First-principles data

## Al4 Cd1 O8 Zn1 [F-43m]
TASK results
directionally averaged hole effective mass (harmonic mean): 1.007 m_0

## Ag2 Se2 Sr1 [P-3m1]
DFT-PBEsol results
elastic Debye temperature θD: 190.7 K

## H4 Li3 Na1 Se4 [C2]
optB88-vdW results
directionally averaged hole effective mass (harmonic mean): 0.930 m_0

## Hf1 Pt1 Se6 Zr1 [P3m1], ε_biax = -1% in the (0001) plane
DFT (LDA) results
average DOS within approximately ±0.2 eV of the Fermi level: 0.168 states/eV per atom
strain-induced change in total energy: 2.318 meV atom⁻¹
average of the two in-plane principal stresses (tension taken as positive): -1.618 GPa